Q: What does ωB97M-V//ωB97X-D3(BJ) give for gaseous C6HF5 (name: pentafluorobenzene) (remark: not checked against measurements)?
A: The VDE (anion) is 1.35 eV.

Q: What does B2GP-PLYP-D3(BJ)//ωB97X-D3(BJ) give for gaseous AlH(AsH3) (name: (arsine)hydridoaluminium) (remark: not checked against measurements)?
A: The vertical detachment energy (VDE) of the structurally rearranged anion is 1.36 eV.

Q: What does ωB97M-V//ωB97X-D3(BJ) give for gaseous SiHMeCl2 (name: dichloro(methyl)silane) (remark: not checked against measurements; the ion is at best metastable)?
A: The VDE (anion) is 2.26 eV.

Task: estimate the PBE0-D3(BJ)//ωB97X-D3(BJ) result for gaseous TiH2F (name: fluorodihydridotitanium) (remark: not checked against measurements; an electronic state is unsure).
Answer: VDE (anion) 1.42 eV